Calculated properties

With r²SCAN+D4+SOC, we obtain for the (010) surface of RbKS in Pnma (9.9 Å film) an ionization energy of 3.2 eV.

With HSEsol, we obtain for the (101) facet of tetragonal CaCl2 (3.5 Å thick) an ionization energy of 7.6 eV.

Calculations on the (100) facet of Na2TlNbO4 in I-42m (5.9 Å thick) with r²SCAN yield an ionization energy of 6.4 eV.

Calculations on the (100) facet of Cs2MgBr4 in I4/mmm (8.0 Å thick) with SCAN+rVV10 yield an ionization energy of 5.5 eV.